First-principles data

(CH3)3CNH2 adsorbed on Mo(110) precovered with 2.3 (Cp) per nm², 1.75 nm² cell by rev-vdW-DF2 → shortest bond from adsorbate N to surface Mo 2.34 Å, longest C-C bond length within the adsorbate 1.54 Å, C-N bond length within the adsorbate 1.50 Å